Simulation summary

1. clean AlN(101̄0), surface Al atom (bonded to 3 N, and to N of the adsorbate; level with the adsorbate-free surface's top heavy atom; one of 2 alike) beside adsorbed HfCp(NMe2)3 (with a ligand detached from its metal), at a coverage of 0.59/nm²: r2SCAN on r2SCAN+rVV10 geometries (remark: partly dissociated, with a bond stretched by over 18%; at best metastable, as a reacted form is lower) ground-state Bader charge of Al 2.40 e, final-state Bader charge of Al, including the core-hole charge 2.67 e